First-principles data

1. homogeneous gas reaction in which GeH4 and SiCl4 swap ligands to yield GeH3Cl and SiHCl3: PBE0-D3(BJ)//ωB97X-D3(BJ) (remark: not checked against measurements) reaction enthalpy ΔHr (298 K) 21.0 kJ/mol
2. the gas-phase ligand exchange MoO2(acac)2 + BCl3 → MoO2(acac)Cl + BCl2OC(CH3)(CHC(CH3)(O)), acac: acetylacetonate: PBE0-D3(BJ)//ωB97X-D3(BJ) (remark: not checked against measurements) reaction enthalpy ΔHr (298 K) -87.2 kJ/mol
3. the gas-phase protolysis MoBr4 + HN(CH3)2 → Mo(N(CH3)2)Br3 + HBr: PBE0-D3(BJ)//ωB97X-D3(BJ) (remark: the same calculation in ωB97M-V missed its lab check on transition metals' reaction enthalpies) reaction enthalpy ΔHr (298 K) 16.5 kJ/mol
4. the gas-phase silylation RuF5 + SiH2Cl2 → Ru(SiHCl2)F4 + HF: CCSD(T)//ωB97X-D3(BJ) (remark: not checked against measurements; a species has a lower, rearranged form) reaction enthalpy ΔHr (298 K) -181.9 kJ/mol
5. homogeneous gas reaction in which WH2Cl3 and BH3 swap ligands to yield WH3Cl2 and BH2Cl: ωB97M-V//ωB97X-D3(BJ) (remark: not checked against measurements; a structure keeps a stray imaginary mode; strong spin-orbit coupling is left out) reaction enthalpy ΔHr (298 K) 2.8 kJ/mol, molar Gibbs energy change on reaction at 100 °C and a pressure of 1 bar 0.7 kJ/mol, molar Gibbs energy change on reaction at 200 °C and a pressure of 1 bar -0.4 kJ/mol, molar Gibbs energy change on reaction at 300 °C and a pressure of 1 bar -1.6 kJ/mol, molar Gibbs energy change on reaction at 400 °C and a pressure of 1 bar -2.8 kJ/mol
6. the gas-phase protolysis Nb(NH2)Cl4 + NH3 → Nb(NH2)2Cl3 + HCl: ωB97M-V//ωB97X-D3(BJ) (remark: this method missed its lab check on transition metals' reaction enthalpies) reaction enthalpy ΔHr (298 K) 41.1 kJ/mol, molar Gibbs energy change on reaction at 100 °C and a pressure of 1 bar 40.0 kJ/mol, molar Gibbs energy change on reaction at 200 °C and a pressure of 1 bar 39.3 kJ/mol, molar Gibbs energy change on reaction at 300 °C and a pressure of 1 bar 38.3 kJ/mol, molar Gibbs energy change on reaction at 400 °C and a pressure of 1 bar 37.1 kJ/mol
7. gas-phase abstraction channel Ir(EtCp)(CO)2 + OH → Ir(cyclo[C(CHCH3)CHCHCHCH])(CO)2 + H2O: ωB97M-V//ωB97X-D3(BJ) (remark: this method missed its lab check on transition metals' reaction enthalpies) reaction enthalpy ΔHr (298 K) -117.0 kJ/mol, molar Gibbs energy change on reaction at 100 °C and a pressure of 1 bar -124.8 kJ/mol, molar Gibbs energy change on reaction at 200 °C and a pressure of 1 bar -126.8 kJ/mol, molar Gibbs energy change on reaction at 300 °C and a pressure of 1 bar -128.9 kJ/mol, molar Gibbs energy change on reaction at 400 °C and a pressure of 1 bar -131.0 kJ/mol
8. homogeneous gas reaction in which SiHCl(CH3)2 and BH3 swap ligands to yield SiH2ClCH3 and BH2CH3: CCSD(T)//ωB97X-D3(BJ) (remark: not checked against measurements) reaction enthalpy ΔHr (298 K) -1.3 kJ/mol